* clean Ge(111)-2×2 with adatoms, reaction H2O(g) → OH* + H* (dissociative adsorption; OH goes to the Ge adatom and H to the Ge rest atom) at an adatom and the nearest rest atom (bare Ge and bare Ge), 1.66 nm² cell: transition-state theory on r2SCAN+rVV10 (remark: this method missed its lab check on barriers) base-10 logarithm of the per-site rate (s⁻¹, per free site) of barrier crossing from the gas at 1 Torr and 300 °C 0.2, base-10 logarithm of the per-site rate (s⁻¹, per free site) of barrier crossing from the gas at 1 Torr and 400 °C 0.5, base-10 logarithm of the per-site rate (s⁻¹, per free site) of barrier crossing from the gas at 1 Torr and 500 °C 0.8, log10[k(300 °C)/s⁻¹], starting from the adsorbed state 7.1, log10[k(400 °C)/s⁻¹], starting from the adsorbed state 7.7, log10[k(500 °C)/s⁻¹], starting from the adsorbed state 8.1
* α-SiO2 (cristobalite) (101) functionalized with 4.9 NH2 groups per nm², etch step (*O)3Si(OH) + H2O(g) → (*O)2Si(OH)2 + *OH (H2O breaking the Si-O back bond, with a neighbouring group of the surface as the proton's relay), 1.63 nm² slab model: transition-state theory on r2SCAN+rVV10 (remark: this method missed its lab check on barriers; a higher saddle may lie on the way; the surface is metastable, as it has a lower form) log10 reaction rate (s⁻¹ per free site, from gas, 1 Torr, 25 °C) -17.5, log10 reaction rate (s⁻¹ per free site, from gas, 1 Torr, 250 °C) -9.2, log10 reaction rate (s⁻¹ per free site, from gas, 1 Torr, 600 °C) -4.7, log base 10 of the per-second reaction rate constant of the adsorbed species at 25 °C -15.2, log base 10 of the per-second reaction rate constant of the adsorbed species at 250 °C -3.2, log base 10 of the per-second reaction rate constant of the adsorbed species at 600 °C 3.2